Calculations on a film of YSe(100) on InP(110) with r2SCAN+rVV10 (remark: this method failed a lab check: work of separation) yield an interfacial work of separation of 1.23 J/m².

Calculations on a film of Mg2Sn(110) on LaScO3(001) with r2SCAN+rVV10 yield an interfacial work of separation of 1.49 J/m², a shortest film–substrate distance of 1.96 Å and an interfacial dipole of 1.49 eV.

With r2SCAN+rVV10 with HSE06 band edges, we obtain for monolayer MoTe2 on TaN(100) (remark: this method failed a lab check: a barrier's change between two contacts, against spectra) a Schottky barrier Φ_n of 0.463 eV and a Schottky barrier Φ_p of 0.913 eV.

Calculations on P-3m1 SrMg2Bi2(0001) on F-43m GaAs(111)A, fit 2 with r2SCAN+rVV10 with HSE06 band edges yield a valence band lineup (SrMg2Bi2 measured from GaAs) of 0.629 eV and a conduction band lineup (SrMg2Bi2 measured from GaAs) of -0.112 eV.

With r2SCAN+rVV10, we obtain for P63/mmc Zr2InN(0001) on P63/mmc Mg(0001) an interfacial work of separation of 2.51 J/m², a shortest film–substrate distance of 2.94 Å and a V_CPD of 0.709 eV.

Calculations on the ZnTiO3(0001)/tetragonal GeO2(101) heterojunction with r2SCAN+rVV10 with HSE06 band edges yield a valence band lineup (ZnTiO3 measured from GeO2) of 1.79 eV and a conduction band lineup (ZnTiO3 measured from GeO2) of 2.81 eV.

Calculations on Ibam SiSe2(010) on I-42d CuInSe2(110), fit 2 with r2SCAN+rVV10 yield an interfacial work of separation of 0.187 J/m², a shortest film–substrate distance of 3.29 Å and an interfacial dipole of -0.423 eV.

Calculations on amorphous Si0.8La0.2O1.9 on 4H-SiC with r2SCAN with hybrid band edges (remark: a learned potential made the glass; this method failed a lab check: barrier for electrons) yield an electron tunneling barrier of 2.45 eV.